DFT results

According to the Bethe-Salpeter equation (on r²SCAN's bands), KAcS2 [P63/mmc] has a binding energy of the lowest singlet exciton by the Bethe-Salpeter equation of 0.495 eV, a height of the first bright exciton above the lowest singlet of 104 meV, a separation of the lowest singlet from the first that isn't dark of 104 meV and a height of the lowest singlet exciton above the lowest triplet of 99.5 meV.
According to the Bethe-Salpeter equation (on r²SCAN's bands), Cs4OCl2 [I4/mmm] has a binding energy of the lowest singlet exciton by the Bethe-Salpeter equation of 0.613 eV and a height of the lowest singlet exciton above the lowest triplet of 2.9 meV.
According to the Bethe-Salpeter equation (on r²SCAN's bands), LiBr3·2H2O [P1] (gap: HSE06) has a binding energy of the lowest singlet exciton by the Bethe-Salpeter equation of 2.451 eV, a height of the first bright exciton above the lowest singlet of 1571 meV and a height of the lowest singlet exciton above the lowest triplet of 651.9 meV.
At the the Bethe-Salpeter equation (on r²SCAN's bands) level, BaMgAs2O7 [P21/c] (gap: G0W0) shows a binding energy of the lowest singlet exciton by the Bethe-Salpeter equation of 1.030 eV, a height of the first bright exciton above the lowest singlet of 23 meV, a separation of the lowest singlet from the first that isn't dark of 0.000 meV, a total oscillator strength of the first bright exciton of 0.18 per nm³, a best-polarised oscillator strength of the first bright exciton of 0.6 per nm³ and a height of the lowest singlet exciton above the lowest triplet of 313.7 meV.
According to the Bethe-Salpeter equation (on r²SCAN's bands), SnBrF3 [P4/mmm] has a binding energy of the lowest singlet exciton by the Bethe-Salpeter equation of 0.804 eV and a height of the lowest singlet exciton above the lowest triplet of 280.0 meV.
At the the Bethe-Salpeter equation (on r²SCAN's bands) level, CsB(OH)4 [P4212] (gap: G0W0) shows a binding energy of the lowest singlet exciton by the Bethe-Salpeter equation of 1.090 eV, a height of the first bright exciton above the lowest singlet of 521 meV, a separation of the lowest singlet from the first that isn't dark of 0.000 meV, a total oscillator strength of the first bright exciton of 1.42 per nm³, a best-polarised oscillator strength of the first bright exciton of 2.1 per nm³ and a height of the lowest singlet exciton above the lowest triplet of 170.7 meV.
According to the Bethe-Salpeter equation (on r²SCAN's bands), Rb2CaSnF6 [Fm-3m] has a binding energy of the lowest singlet exciton by the Bethe-Salpeter equation of 1.500 eV, a height of the first bright exciton above the lowest singlet of 0.000 meV, a total oscillator strength of the first bright exciton of 7.49 per nm³, a best-polarised oscillator strength of the first bright exciton of 7.5 per nm³ and a height of the lowest singlet exciton above the lowest triplet of 1363.6 meV.
At the the Bethe-Salpeter equation (on r²SCAN's bands) level, K5V3F20 [P-1] shows a binding energy of the lowest singlet exciton by the Bethe-Salpeter equation of 2.822 eV, a separation of the lowest singlet from the first that isn't dark of 912 meV and a height of the lowest singlet exciton above the lowest triplet of 161.5 meV.
At the the Bethe-Salpeter equation (on r²SCAN's bands) level, CdTi(BO3)2 [P-31c] (gap: G0W0) shows a binding energy of the lowest singlet exciton by the Bethe-Salpeter equation of 0.830 eV, a height of the first bright exciton above the lowest singlet of 0.000 meV, a separation of the lowest singlet from the first that isn't dark of 0.000 meV, a total oscillator strength of the first bright exciton of 0.43 per nm³, a best-polarised oscillator strength of the first bright exciton of 0.7 per nm³ and a height of the lowest singlet exciton above the lowest triplet of 197.3 meV.
At the the Bethe-Salpeter equation (on r²SCAN's bands) level, SrSnS3 [Pnma] shows a binding energy of the lowest singlet exciton by the Bethe-Salpeter equation of 0.160 eV and a separation of the lowest singlet from the first that isn't dark of 52 meV.
According to the Bethe-Salpeter equation (on r²SCAN's bands), Y2NbO4N [Pnma] has a binding energy of the lowest singlet exciton by the Bethe-Salpeter equation of 0.859 eV, a height of the first bright exciton above the lowest singlet of 2 meV, a separation of the lowest singlet from the first that isn't dark of 2 meV, a total oscillator strength of the first bright exciton of 2.81 per nm³, a best-polarised oscillator strength of the first bright exciton of 8.4 per nm³ and a height of the lowest singlet exciton above the lowest triplet of 97.5 meV.
At the the Bethe-Salpeter equation (on r²SCAN's bands) level, Ba2GaSbS5 [Pnma] (gap: HSE06) shows a binding energy of the lowest singlet exciton by the Bethe-Salpeter equation of 0.282 eV, a height of the first bright exciton above the lowest singlet of 14 meV, a separation of the lowest singlet from the first that isn't dark of 14 meV, a total oscillator strength of the first bright exciton of 1.01 per nm³, a best-polarised oscillator strength of the first bright exciton of 3.0 per nm³ and a height of the lowest singlet exciton above the lowest triplet of 249.8 meV.